In the lab, Li2S (Fm-3m) shows a bulk modulus of 52 GPa. With GGA-PBE, we obtain for cubic Li2S a bulk modulus of 41 GPa.

With PET-OMAD-S (machine-learned potential), we obtain for RuOs3Al4 (space group Im-3m) a bulk modulus of 228 GPa.

With GGA-PBEsol, we obtain for cubic RuTe2 a bulk modulus of 131 GPa.

Calculations on CoGe (space group Pm-3m) with MACE-MPA-0 (machine-learned potential) yield a bulk modulus of 183 GPa.

Calculations on Zr3ScRu4 (space group Im-3m) with PET-OMAD-S (machine-learned potential) yield a bulk modulus of 174 GPa.

With PET-MAD-S 1.6 (machine-learned potential), we obtain for NbRuPtIr (space group P4mm) a bulk modulus of 239 GPa.

When ZrH2 (I4/mmm) at ambient pressure is measured, the bulk modulus is 125 GPa. With PET-OMAD-S (machine-learned potential), we obtain for tetragonal ZrH2 (at 10 GPa) a bulk modulus of 166 GPa.

Calculations on W3Ni (space group Pm-3m) with GGA-PBEsol yield a bulk modulus of 294 GPa.

With PET-MAD-S 1.6 (machine-learned potential), we obtain for GaBP2 (space group P3m1) a bulk modulus of 112 GPa.

Measurements on TiC (Fm-3m) find a bulk modulus of 242 GPa (rock-salt). Calculations on rock-salt TiC (space group Fm-3m) with GGA-PBEsol yield a bulk modulus of 268 GPa.

With PET-OMAD-S (machine-learned potential), we obtain for ordered Al0.5In0.5N (space group Cm) a bulk modulus of 161 GPa.

Calculations on ordered Mg0.5Zn0.5 (space group Pmma) with GGA-PBEsol yield a bulk modulus of 57 GPa.

With PET-OMAD-S (machine-learned potential), we obtain for AlInSb2 (space group P-4m2) a bulk modulus of 46 GPa.

With GGA-PBEsol, we obtain for ordered Si0.5Sn0.5 (space group R-3m) a bulk modulus of 54 GPa.

With PET-OMAD-S (machine-learned potential), we obtain for Hf2CN (space group P4/mmm) a bulk modulus of 246 GPa.

Calculations on RuCuTi2 (space group P4/mmm) with GGA-PBEsol yield a bulk modulus of 181 GPa.